At the B3LYP-D4/C-PCM with no outer waters level, [Ge(H2PO4)(OH)3(H2O)] in aqueous solution (trigonal bipyramidal, singlet, ligand bound by 1 phosphoryl O, protonated at phosphoryl O ×2; ligand, in any protonation state: phosphate) shows a bond length from Ge to the ligand's phosphoryl O of 1.886 Å, a shortest bond length from Ge to hydroxide of 1.777 Å, a longest bond length from Ge to hydroxide of 1.791 Å and a bond length from Ge to water of 2.104 Å. According to rev-vdW-DF2//r2SCAN+rVV10, the etch step (*Ge)2(*SiH)GeH + HF(g) → (*Ge)2(*SiH)GeF + H2(g) (HF replacing H) on Si0.5Ge0.5(100)-(2×1) slab with every dimer atom bonded to a single H (1.22 nm² cell) (remark: not checked against measurements; one random arrangement of the alloy) has an adsorption energy before reaction (negative if bound) of -0.19 eV, a reaction energy (from the separated reactants to the separated products) of -0.40 eV, a reaction energy (from the separated reactants to the adsorbed products, before desorption) of -0.45 eV and a desorption energy of the gaseous product of 0.05 eV.